First-principles data

| crystal | space group | system | functional | lattice constant a [Å] | lattice constant b [Å] | lattice constant c [Å] | density [g/cm³] | mean distance to the nearest neighbour [Å] | shortest distance from Al to its first shell of neighbours [Å] |
|---|---|---|---|---|---|---|---|---|---|
| AlLi2NiO4 | C2/m | (001) biaxial strain, ε = -1.5% | DFT (PBEsol) | 9.472 | 2.798 | 4.889 | 4.253 | 1.944 | 1.896 |